CrPS₄, freestanding sheet; r2SCAN; computed Eg 1.47 eV